Calculated properties

Compound; System; Functional; Remark; E_seg at the most stable site vs. the same site type in bulk NiSi (negative if bound) [eV]
C incorporated interstitially at a (101) twin boundary (TB) in MnP-type NiSi; solute coverage 0.99 atoms/nm²; RPBE; "not checked against measurements; a lower structure may exist"; -1.15